Computed values

the study of doping limits (r2SCAN+rVV10, against HSE06's band edges) predicts that In3W4Se11 (space group P3, trigonal) has an EC − EF at the n-type doping limit of 0.30 eV.
the study of doping limits (r2SCAN+rVV10, against HSE06's band edges) gives Cs2CuVS4 (space group Fddd, orthorhombic) an EC − EF at the n-type doping limit of -0.45 eV.
the study of doping limits (r2SCAN, against HSE06's band edges) predicts that SrCaTi2O6 (space group Pmn21, orthorhombic) has an EC − EF at the n-type doping limit of -1.02 eV.
the study of doping limits (r2SCAN, against HSE06's band edges) gives Tl2Ti2O5 (space group C2/m, monoclinic) an EC − EF at the n-type doping limit of 0.65 eV.
the study of doping limits (r2SCAN, against HSE06's band edges) gives Ge3As4 (space group P-43m, cubic) an EC − EF at the n-type doping limit of -0.69 eV, a p-type pinning energy relative to the VBM of -0.10 eV and a minimum of the electron and hole doping limits of -0.69 eV.
the study of doping limits (r2SCAN+rVV10, against HSE06's band edges) predicts that Li2InGaSi2Te2Se6 (space group P1, triclinic) has an EC − EF at the n-type doping limit of 0.99 eV, a p-type pinning energy relative to the VBM of 0.99 eV and a minimum of the electron and hole doping limits of 0.99 eV.
the study of doping limits (r2SCAN, against HSE06's band edges) gives Bi2Ti4O11 (bismuth tetratitanate) (space group C2/c, monoclinic) an EC − EF at the n-type doping limit of 0.55 eV and a p-type pinning energy relative to the VBM of 1.52 eV.
the study of doping limits (r2SCAN+rVV10, against HSE06's band edges) predicts that Cu2MgSnTe4 (space group I-42m, tetragonal) has an EC − EF at the n-type doping limit of 0.50 eV and a p-type pinning energy relative to the VBM of -0.02 eV.